DFT results

| Compound | Symmetry | System | Theory | Remark | Result |
|---|---|---|---|---|---|
| MgAu2SiTe4 | I-42m | - | HSE | - | density 6.498 g/cc; mean nearest-neighbour (NN) spacing 2.627 Å; a-axis length 6.312 Å; cell length c 12.28 Å; average distance from the Au site to its 4 nearest neighbors 2.733 Å |
| Gd3GaO | Pm-3m | - | HSE | not the ground state | net magnetization 4.51 μB/atom |
| CaMg2Bi2 | P-3m1 | ε_biax = +1.5% in the (0001) plane | SCAN0 | - | calculated direct gap Eg,dir 1.488 eV |
| Zn5S3Te2 | R3m | - | Stillinger-Weber (force field) | - | elastic stiffness c44 25.99 GPa; νH 0.346; polycrystalline longitudinal sound velocity 5.612 km/s; transverse sound velocity vt of the polycrystalline aggregate 2.725 km/s; Debye temperature from elastic constants 319.1 K |
| Sn5C2Ge3 | R3m | at a pressure of 4 GPa | r²SCAN | without LO-TO splitting | highest optical phonon frequency at Γ 573 cm⁻¹ |
| AgCuAl2Te4 | I-42m | - | HSE | - | formation energy -0.48 eV/atom |
| CsLi2BiBr6 | R-3 | +1% biaxial strain parallel to (10-10), zero out-of-plane strain | GGA-PBEsol | - | minimum optical phonon frequency ω_min at the Γ point (imaginary modes negative) 29.99 cm⁻¹; average high-frequency dielectric constant 3.288; long-wavelength refractive index n∞ averaged over polarisation directions 1.813 |
| TaIr | P4/mmm | - | DFT-LDA | - | Debye temperature from elastic constants 335.0 K |